Computed values

## β-Si3N4(0001) with 6.0 F and 6.0 NH per nm², Cl atom (bonded to Al; one of 3 alike) of intact adsorbed AlCl3, coverage 0.67 per nm²
PBEsol ΔSCF on r2SCAN+rVV10 geometries results
remark: not checked against measurements
core-level Cl 2p3/2 binding-energy shift (relative to Cl bonded to Al in gaseous AlCl3): -1.82 eV

## non-crystalline HfO₂ carrying 6.7 fluorine atoms per nm² of surface, Cl atom (in Cl5Si2; bonded to Si, and to Hf of the surface) of reacted Si2Cl6 (split into Cl5FSi2 (with F from the slab, on Hf) and Cl (on Hf)), surface coverage 0.84 nm⁻²
HSE06 ΔSCF on r2SCAN+rVV10 geometries results
remark: not checked against measurements; one small patch, and a learned potential made the glass; the surface is metastable, as it has a lower form; other products may be lower
core-level Cl 2p3/2 binding-energy shift (relative to Cl bonded to Si in gaseous Si2Cl6): 0.07 eV

## bare wurtzite ZnO(101̄0) surface, Cl atom (bonded to 2 Zn of the surface) of reacted HCl (split into Cl (on Zn) and H (on O)), surface coverage 0.75 nm⁻²
HSE06 ΔSCF on r2SCAN+rVV10 geometries results
remark: not checked against measurements; other products may be lower
core-level Cl 2p3/2 binding-energy shift (relative to Cl bonded to H in gaseous HCl): -3.65 eV

## a-SiO₂ (4.1 OH/nm²), Cl atom (in ClOV; bonded to V) of the adsorbed product of the step O-H* + O-VOCl2* → (O)2VOCl* + HCl (earlier: VOCl3 binds at O-H and loses Cl as HCl), surface coverage 0.69 nm⁻²
HSE06 ΔSCF on r2SCAN+rVV10 geometries results
remark: not checked against measurements; one small patch, and a learned potential made the glass; the surface is metastable, as it has a lower form; the product may have lower forms
core-level Cl 2p3/2 binding-energy shift (relative to Cl bonded to V in gaseous VOCl3): -0.65 eV

## clean Ir(111) surface, Cl atom (bonded to 3 Ir of the surface; one of 2 alike) of the adsorbed product of the step WCl4* → WCl3* + Cl* (earlier: WCl5 dissociates at its bond to Cl), surface coverage 0.98 nm⁻²
r2SCAN ΔSCF on r2SCAN+rVV10 geometries results
remark: not checked against measurements; the product may have lower forms
core-level Cl 2p3/2 binding-energy shift (relative to Cl bonded to H in gaseous HCl, after adding the adsorbate-free surface's work function): -3.24 eV
initial-state part of the Cl 2p3/2 shift (relative to Cl bonded to H in gaseous HCl, after adding the adsorbate-free surface's work function): 1.55 eV
final-state (screening) part of the Cl 2p3/2 shift (relative to Cl bonded to H in gaseous HCl, after adding the adsorbate-free surface's work function): -4.79 eV

## Ga₂O₃(010) (β phase) after fluorination, 2.9 terminal and 8.7 bridging F atoms per nm², Cl atom (bonded to 2 Ga of the surface) of reacted SiMe3Cl (split into C3H9Si (on F) and Cl (on Ga)), surface coverage 0.73 nm⁻²
HSE06 ΔSCF on r2SCAN+rVV10 geometries results
remark: not checked against measurements; the surface is metastable, as it has a lower form; other products may be lower
core-level Cl 2p3/2 binding-energy shift (relative to Cl bonded to Si in gaseous SiMe3Cl): 1.39 eV

## clean In₀.₅Ga₀.₅As(110), Cl atom (in Cl3Si; bonded to Si; one of 3 alike) of reacted SiCl4 (split into Cl3Si (on As) and Cl (on Ga)), surface coverage 0.69 nm⁻²
HSE06 ΔSCF on r2SCAN+rVV10 geometries results
remark: not checked against measurements; the alloy is an ordered stand-in; other products may be lower
core-level Cl 2p3/2 binding-energy shift (relative to Cl bonded to Si in gaseous SiCl4): -1.84 eV

## AlN(10-10), with one NH2 on each top Al and one H on each top N, Cl atom (bonded to Mo; Cl-Mo 2.54 Å) of intact adsorbed MoO2Cl2, coverage 1.08 per nm²
PBEsol ΔSCF on r2SCAN+rVV10 geometries results
remark: not checked against measurements
core-level Cl 2p3/2 binding-energy shift (relative to Cl bonded to Mo in gaseous MoO2Cl2): -4.49 eV

## hydroxylated (001) face of anatase-phase TiO₂ bearing 4.7 terminal OH groups per square nanometer, Cl atom (bonded to Ti, and to Ti of the surface; accepting an H bond from O; one of 2 alike) of intact adsorbed TiCl4, surface coverage 0.78 nm⁻²
PBEsol ΔSCF on r2SCAN+rVV10 geometries results
remark: not checked against measurements; the real surface's full reconstruction is left out; a bond of the surface opens
core-level Cl 2p3/2 binding-energy shift (relative to Cl bonded to Ti in gaseous TiCl4): -1.45 eV

## clean Mo(110) surface, Cl atom (in Cl2W; bonded to W, and to 3 Mo of the surface) of reacted WCl6 (split into Cl2W (on Mo) and 4 × Cl (on Mo)), surface coverage 0.89 nm⁻²
r2SCAN ΔSCF on r2SCAN+rVV10 geometries results
remark: not checked against measurements; other products may be lower
core-level Cl 2p3/2 binding-energy shift (relative to Cl bonded to W in gaseous WCl6, after adding the adsorbate-free surface's work function): -1.22 eV
initial-state part of the Cl 2p3/2 shift (relative to Cl bonded to W in gaseous WCl6, after adding the adsorbate-free surface's work function): 1.11 eV
final-state (screening) part of the Cl 2p3/2 shift (relative to Cl bonded to W in gaseous WCl6, after adding the adsorbate-free surface's work function): -2.33 eV